potassium fluoride (100)/cesium fluoride (100) / r²SCAN+rVV10 / work of separation: 0.213 J/m² / shortest distance across: 2.73 Å / interface dipole: 0.516 eV
Ca3Ti2O7(100)/arsenic telluride (001) / r²SCAN+rVV10 / work of separation: 0.517 J/m² / shortest distance across: 1.79 Å / interface dipole: -1.87 eV
P63/mmc NiAs(10-10) on I4/mmm La2BiO2(101) / r²SCAN+rVV10 / work of separation: 1.06 J/m² / shortest distance across: 1.88 Å / contact potential: 3.22 eV
Pm-3m ScPt3(110) on Pbam PbZrO3(001) / r²SCAN+rVV10 (remark: this method failed a lab check: work of separation) / work of separation: 1.97 J/m²
bismuth tantalate (010)/lanthanum borate (011) / r²SCAN+rVV10 / work of separation: 1.62 J/m² / shortest distance across: 2.40 Å / interface dipole: 0.540 eV
Bi4Te3(10-14)/titanium dioxide (100) [P4_2/mnm] / r²SCAN+rVV10 / work of separation: 0.425 J/m² / shortest distance across: 2.19 Å / interface dipole: -1.31 eV
trigonal lanthanum oxide (0001)/KSmS2(0001) / r²SCAN+rVV10 / work of separation: 0.401 J/m² / shortest distance across: 2.91 Å / interface dipole: 1.37 eV
dimolybdenum nitride (100)/cubic zinc sulfide (110) / r²SCAN+rVV10 (remark: this method failed a lab check: work of separation) / work of separation: 1.35 J/m²
MgAg(110)/calcium oxide (100), coincidence cell 2 / r²SCAN+rVV10 (remark: this method failed a lab check: work of separation) / work of separation: 0.667 J/m²
lanthanum oxysulfide (0001)/RbHoSe2(0001), coincidence cell 2 / r²SCAN+rVV10 / work of separation: 0.251 J/m² / shortest distance across: 3.17 Å / interface dipole: 0.921 eV
R-3c Ga2O3(0001) on Pna21 LiB3O5(210) / r²SCAN+rVV10 / work of separation: 1.11 J/m² / shortest distance across: 1.51 Å / interface dipole: -0.206 eV
nickel(111) on top of barium tungstate (001) (scheelite type) / r²SCAN+rVV10 (remark: this method failed a lab check: a work of adhesion's change between two substrates) / work of separation: 0.750 J/m² / work of adhesion (at most twice the metal's surface energy): 0.748 J/m² / contact angle: 134 degrees